r2SCAN predicts that BaSrO2 in R-3m (remark: without LO-TO splitting) has a highest Γ-point phonon frequency of 411 cm-1.
r²SCAN+rVV10 gives Ca5MgP4 in P21/m (remark: without LO-TO splitting) a highest Γ-point phonon frequency of 369 cm-1.